Simulation summary

According to HSE, V_O–H complex near the a-HfO2/a-SiO2 interface (2.0 Å into the amorphous HfO2 from interface 1) (remark: one site in one model; shallow levels aren't counted; the passivant doesn't stay bonded at the defect; a nearby site is lower; a lower state of another sort isn't counted; includes a wider rearrangement of the stack) has a stable charge state at the VBM of amorphous HfO2 of 3 e and a stable defect charge for the Fermi level at the bottom of the conduction band of amorphous HfO2 of -3 e.